Calculated properties

1. Mg2ZnCdIn2 (space group P-4m2): r²SCAN+D4 density of states within about 0.4 eV of the Fermi energy 0.326 states/eV per atom
2. Co4 Mn1 Sc1 (space group F-43m): PBEsol density of states within about 0.4 eV of the Fermi energy 1.084 states/eV per atom, spin polarisation of the electronic states near the Fermi level -47.69 %, Hill-averaged shear modulus GH 59.21 GPa, Young's modulus (Voigt–Reuss–Hill average) 158.8 GPa, elastic stiffness constant C11 218.7 GPa, elastic stiffness constant C12 139.6 GPa
3. Au1 Ir2 Zn3 (space group P4/mmm): HSE06 density of states within about 0.4 eV of the Fermi energy 0.223 states/eV per atom
4. Al1 B4 Ti1 (space group P6/mmm), superlattice period 2 + 2: r²SCAN density of states within about 0.4 eV of the Fermi energy 0.189 states/eV per atom
5. Mn6Bi3SeS2 (space group C2/m): optB88-vdW density of states within about 0.4 eV of the Fermi energy 0.610 states/eV per atom, spin polarisation of the electronic states near the Fermi level -36.49 %, maximum site-projected spin moment 3.927 μB
6. AlB2-type HfB2 (space group P6/mmm): LDA density of states within about 0.4 eV of the Fermi energy 0.101 states/eV per atom
7. Al2 C1 Fe2 Y1 (space group P4/mmm): HSE06 density of states within about 0.4 eV of the Fermi energy 0.236 states/eV per atom, largest normal-mode wavenumber at the simulation cell's Brillouin-zone center 710.4 1/cm
8. Nb2 S1 Se7 W2 (space group P3m1): LAK density of states within about 0.4 eV of the Fermi energy 0.383 states/eV per atom